RbAgHgBr5 [C2/c, monoclinic] by r2SCAN+rVV10 → number of 4p electrons per rubidium atom in filled states 6.0, rubidium 4p band centre (filled states only, Fermi level at zero) -9.55 eV, number of 4d electrons per silver atom in filled states 9.6, silver 4d band centre (filled states only, Fermi level at zero) -3.42 eV, number of 5d electrons per mercury atom in filled states 10, mercury 5d band centre (filled states only, Fermi level at zero) -6.11 eV
LiCaP [Pnma] by r2SCAN → mean Bader atomic volume of lithium 3.6 Å3, mean Bader atomic volume of calcium 14.2 Å3, mean Bader atomic volume of phosphorus 39.2 Å3